hexagonal Ca₃Al₄Zn₂ (space group P6̄2m); DFT (PBEsol); lowest zone-center optical phonon frequency (negative if imaginary) 112.2 1/cm; ρph(300 K) in the ab plane 31.30 uOhm cm; phonon contribution to the c-axis resistivity at 300 K 16.47 uOhm cm; electron-phonon coupling strength λ 0.268; electron mean free path (EMFP) at 300 K 8.603 nm
Zr4PtGa (space group I422); DFT (r2SCAN); lattice constant a 6.710 angstrom; lattice parameter c 5.403 angstrom; crystal density 8.597 g/cm3; ⟨dNN⟩ 2.813 angstrom
trigonal TaNb₅S₆ (space group P3̄1m); rSCAN (remark: doubtful: it includes the strain energy of another functional's geometry); formation energy referenced to the P63/mmc phases of NbS and TaS -0.310 meV atom⁻¹
trigonal AuMgBi (space group P3m1); DFT (PBEsol); θD from elastic constants 106.0 K
AgAuCdSiS4 (space group I-4); DFT (r2SCAN); average volume per atom 22.1 A^3/atom
trigonal CsLiGeF₆ (space group P312); HISS; C33 51.26 GPa; C44 12.10 GPa; Voigt-Reuss-Hill Poisson ratio ν_VRH 0.299; longitudinal wave speed cL in a polycrystal 3.482 km s⁻¹; aggregate shear-wave velocity VS 1.864 km s⁻¹; θD from elastic constants 241.5 K
tetragonal Ba₂Ta₂Se₂OF₂ (space group I4/mmm), on the lattice of Ba2V2Se2OF2; DFT (PBEsol) (remark: doubtful: it relaxed to a cell whose proportions differ from the given one's by over 8%); density of states within about 0.2 eV of the Fermi energy 0.440 states/eV per atom
orthorhombic ordered Sn₀.₄Si₀.₆ (space group Imm2), at 1.5 GPa; PET-OMAD-S (machine-learned potential) (remark: without LO-TO splitting); highest phonon wavenumber at q = 0 (without LO–TO splitting) 455 1/cm